Computed values

Bi1 In1 Ti6 (space group Pm3̄, No. 200); r²SCAN (remark: metallic, and in good metals electrons carry most of the heat); K/μ 1.77; longitudinal speed of sound 5.29 km s⁻¹; speed of sound (transverse waves) 3.00 km s⁻¹; mean sound velocity v_m 3.33 km s⁻¹; Debye temperature (Θ_D) 374 K; amorphous limit of the lattice thermal conductivity 0.89 W/m-K
inverse Heusler Fe₂MnGa; r²SCAN (remark: metallic, and in good metals electrons carry most of the heat); K/μ 2.50; longitudinal speed of sound 5.48 km s⁻¹; speed of sound (transverse waves) 2.80 km s⁻¹; mean sound velocity v_m 3.14 km s⁻¹; Debye temperature (Θ_D) 402 K; amorphous limit of the lattice thermal conductivity 1.1 W/m-K
ZrIrSi2 (space group Cmcm); r²SCAN (remark: metallic, and in good metals electrons carry most of the heat); K/μ 3.71; longitudinal speed of sound 5.24 km s⁻¹; speed of sound (transverse waves) 2.33 km s⁻¹; mean sound velocity v_m 2.63 km s⁻¹; Debye temperature (Θ_D) 310 K; amorphous limit of the lattice thermal conductivity 0.86 W/m-K
Sc5Pt6In (space group Immm); r²SCAN (remark: metallic, and in good metals electrons carry most of the heat); K/μ 3.80; longitudinal speed of sound 4.11 km s⁻¹; speed of sound (transverse waves) 1.82 km s⁻¹; mean sound velocity v_m 2.05 km s⁻¹; Debye temperature (Θ_D) 234 K; amorphous limit of the lattice thermal conductivity 0.63 W/m-K
Cu2 Mg1 Nd2 (space group P4/mbm, No. 127); r²SCAN (remark: metallic, and in good metals electrons carry most of the heat); K/μ 3.41; longitudinal speed of sound 3.61 km s⁻¹; speed of sound (transverse waves) 1.66 km s⁻¹; mean sound velocity v_m 1.87 km s⁻¹; Debye temperature (Θ_D) 194 K; amorphous limit of the lattice thermal conductivity 0.47 W/m-K
Ti2CoRhAs2 (space group Pm); r²SCAN; K/μ 2.24; longitudinal speed of sound 6.16 km s⁻¹; speed of sound (transverse waves) 3.26 km s⁻¹; mean sound velocity v_m 3.64 km s⁻¹; Debye temperature (Θ_D) 434 K; amorphous limit of the lattice thermal conductivity 1.1 W/m-K
Be1 F4 H4 Li1 N1 (space group Pna2₁, No. 33); r²SCAN; K/μ 2.47; longitudinal speed of sound 5.51 km s⁻¹; speed of sound (transverse waves) 2.83 km s⁻¹; mean sound velocity v_m 3.17 km s⁻¹; Debye temperature (Θ_D) 453 K; amorphous limit of the lattice thermal conductivity 1.4 W/m-K
Ga1 Hg1 In1 Te4 (space group I4̄, No. 82); r2SCAN+rVV10; K/μ 1.84; longitudinal speed of sound 2.93 km s⁻¹; speed of sound (transverse waves) 1.65 km s⁻¹; mean sound velocity v_m 1.83 km s⁻¹; Debye temperature (Θ_D) 170 K; amorphous limit of the lattice thermal conductivity 0.33 W/m-K
Mg6Au5 (space group Immm); r²SCAN (remark: metallic, and in good metals electrons carry most of the heat); K/μ 2.53; longitudinal speed of sound 3.62 km s⁻¹; speed of sound (transverse waves) 1.84 km s⁻¹; mean sound velocity v_m 2.06 km s⁻¹; Debye temperature (Θ_D) 232 K; amorphous limit of the lattice thermal conductivity 0.58 W/m-K
Ca2 La7 (space group P3̄1m, No. 162); r²SCAN (remark: metallic, and in good metals electrons carry most of the heat); K/μ 1.60; longitudinal speed of sound 2.86 km s⁻¹; speed of sound (transverse waves) 1.67 km s⁻¹; mean sound velocity v_m 1.86 km s⁻¹; Debye temperature (Θ_D) 162 K; amorphous limit of the lattice thermal conductivity 0.30 W/m-K
SmRu3B2 (space group P6/mmm); r²SCAN (remark: metallic, and in good metals electrons carry most of the heat); K/μ 2.11; longitudinal speed of sound 6.19 km s⁻¹; speed of sound (transverse waves) 3.33 km s⁻¹; mean sound velocity v_m 3.72 km s⁻¹; Debye temperature (Θ_D) 468 K; amorphous limit of the lattice thermal conductivity 1.3 W/m-K
Ge3 La3 Pt2 (space group Cmcm, No. 63); r²SCAN (remark: metallic, and in good metals electrons carry most of the heat); K/μ 2.02; longitudinal speed of sound 3.96 km s⁻¹; speed of sound (transverse waves) 2.16 km s⁻¹; mean sound velocity v_m 2.41 km s⁻¹; Debye temperature (Θ_D) 249 K; amorphous limit of the lattice thermal conductivity 0.55 W/m-K
CeSbTe (space group P4/nmm); r2SCAN+rVV10 (remark: metallic, and in good metals electrons carry most of the heat); K/μ 1.58; longitudinal speed of sound 3.90 km s⁻¹; speed of sound (transverse waves) 2.28 km s⁻¹; mean sound velocity v_m 2.53 km s⁻¹; Debye temperature (Θ_D) 243 K; amorphous limit of the lattice thermal conductivity 0.49 W/m-K
Ag2 Al1 Mg1 (space group P4/mmm, No. 123); r²SCAN (remark: metallic, and in good metals electrons carry most of the heat); K/μ 2.40; longitudinal speed of sound 4.58 km s⁻¹; speed of sound (transverse waves) 2.37 km s⁻¹; mean sound velocity v_m 2.65 km s⁻¹; Debye temperature (Θ_D) 307 K; amorphous limit of the lattice thermal conductivity 0.79 W/m-K
In4 Rh5 Ti1 (space group P4/mmm, No. 123); r²SCAN (remark: metallic, and in good metals electrons carry most of the heat); K/μ 3.39; longitudinal speed of sound 4.83 km s⁻¹; speed of sound (transverse waves) 2.22 km s⁻¹; mean sound velocity v_m 2.50 km s⁻¹; Debye temperature (Θ_D) 295 K; amorphous limit of the lattice thermal conductivity 0.81 W/m-K
ZnVO3 (space group Pnma); r2SCAN+U; K/μ 2.00; longitudinal speed of sound 7.89 km s⁻¹; speed of sound (transverse waves) 4.32 km s⁻¹; mean sound velocity v_m 4.82 km s⁻¹; Debye temperature (Θ_D) 674 K; amorphous limit of the lattice thermal conductivity 2.0 W/m-K
P1 S10 Ti2 (space group P2₁2₁2, No. 18); r2SCAN+rVV10; K/μ 1.42; longitudinal speed of sound 3.67 km s⁻¹; speed of sound (transverse waves) 2.21 km s⁻¹; mean sound velocity v_m 2.45 km s⁻¹; Debye temperature (Θ_D) 253 K; amorphous limit of the lattice thermal conductivity 0.54 W/m-K
Co1 Ge1 Na2 O4 (space group Pc, No. 7); r2SCAN+U; K/μ 2.83; longitudinal speed of sound 5.48 km s⁻¹; speed of sound (transverse waves) 2.69 km s⁻¹; mean sound velocity v_m 3.02 km s⁻¹; Debye temperature (Θ_D) 379 K; amorphous limit of the lattice thermal conductivity 1.1 W/m-K
Hf6PtTe2 (space group P-62m); r²SCAN (remark: metallic, and in good metals electrons carry most of the heat); K/μ 2.24; longitudinal speed of sound 4.04 km s⁻¹; speed of sound (transverse waves) 2.14 km s⁻¹; mean sound velocity v_m 2.39 km s⁻¹; Debye temperature (Θ_D) 257 K; amorphous limit of the lattice thermal conductivity 0.61 W/m-K
Cu1 In2 Ni1 Rh4 (space group P4/mmm, No. 123); r²SCAN (remark: metallic, and in good metals electrons carry most of the heat); K/μ 2.95; longitudinal speed of sound 5.03 km s⁻¹; speed of sound (transverse waves) 2.43 km s⁻¹; mean sound velocity v_m 2.73 km s⁻¹; Debye temperature (Θ_D) 333 K; amorphous limit of the lattice thermal conductivity 0.92 W/m-K
Ba3 O8 Sb2 (space group R3̄m, No. 166); r²SCAN; K/μ 2.46; longitudinal speed of sound 4.45 km s⁻¹; speed of sound (transverse waves) 2.28 km s⁻¹; mean sound velocity v_m 2.56 km s⁻¹; Debye temperature (Θ_D) 293 K; amorphous limit of the lattice thermal conductivity 0.74 W/m-K
C1 Ge6 Nb10 (space group P3̄1m, No. 162); r²SCAN (remark: metallic, and in good metals electrons carry most of the heat); K/μ 1.80; longitudinal speed of sound 6.37 km s⁻¹; speed of sound (transverse waves) 3.60 km s⁻¹; mean sound velocity v_m 4.00 km s⁻¹; Debye temperature (Θ_D) 473 K; amorphous limit of the lattice thermal conductivity 1.2 W/m-K
Ni2In-type BaH₂; r²SCAN; K/μ 1.61; longitudinal speed of sound 3.69 km s⁻¹; speed of sound (transverse waves) 2.15 km s⁻¹; mean sound velocity v_m 2.38 km s⁻¹; Debye temperature (Θ_D) 276 K; amorphous limit of the lattice thermal conductivity 0.67 W/m-K
C₃H₁₃CaO₁₁P (space group P2₁, No. 4); r2SCAN+rVV10; K/μ 2.28; longitudinal speed of sound 5.25 km s⁻¹; speed of sound (transverse waves) 2.76 km s⁻¹; mean sound velocity v_m 3.08 km s⁻¹; Debye temperature (Θ_D) 442 K; amorphous limit of the lattice thermal conductivity 1.4 W/m-K